We ran rev-vdW-DF2 on the reaction CuCl* → Cu* + Cl* on Al-terminated θ-CuAl2(001) precovered with 19.2 H per nm² (slab cell with a surface area of 1.46 nm²) (remark: the barrier may be too high, as the path starts above the reactants' lowest state; the saddle has no imaginary mode on a rigid slab; the surface itself rearranges; the layer rearranges into a higher form than its reference, and a lower one may exist; the saddle is mainly another motion than the bond's breaking) and found that its d(Cu–Cl) at the transition state for the bond being cleaved is 3.27 Å, its net Bader charge of the adsorbate at the transition state is -1.19 e and its zero-point energy correction to the forward activation energy is 0.00 eV.